1. Zn2Sn2BiP3 (C2): r²SCAN+rVV10 ΔH<sub>f</sub> -0.13 eV/atom
2. Sr<sub>24</sub>MgIr<sub>7</sub>O<sub>48</sub> (P-1): DFT-r2SCAN modulus of rigidity (G) 42 GPa, Young's modulus E 110 GPa